Computed values

| Formula | System | Theory | Remark | Result |
|---|---|---|---|---|
| the reaction CHNH2* → NH2* + CH* on Al-terminated γ-TiAl(110) | - | harmonic transition-state theory on r2SCAN+rVV10//rev-vdW-DF2 | the same calculation in rev-vdW-DF2 missed its lab check on barriers; the slab's lower magnetic state isn't used | log₁₀ of the forward rate constant k$_{f}$ (s⁻¹) at 200 °C 8.2; log₁₀ of the forward rate constant k$_{f}$ (s⁻¹) at 300 °C 9.1; log₁₀ of the forward rate constant k$_{f}$ (s⁻¹) at 400 °C 9.7; log10 of the reverse rate coefficient in s⁻¹ per surface site at 300 °C, for unit coverages of the reacting species -4.7 |
| H_i defect in amorphous In-Ga-Zn oxide, cation ratio In:Ga:Zn = 5:1:3 | mean over samples | DD-PBE0 + transition-state theory with r2SCAN prefactors | a learned potential made the glass; the activation energy is too high, to judge by measurements | log10 D$_{eff}$ [cm²/s] (T = 100 °C, E$_{F}$ = CBM, trapping at q = -1) -19.9; log10 D$_{eff}$ [cm²/s] (T = 200 °C, E$_{F}$ = CBM, trapping at q = -1) -15.9; log10 D$_{eff}$ [cm²/s] (T = 300 °C, E$_{F}$ = CBM, trapping at q = -1) -13.3; log10 D$_{eff}$ [cm²/s] (T = 400 °C, E$_{F}$ = CBM, trapping at q = -1) -11.5 |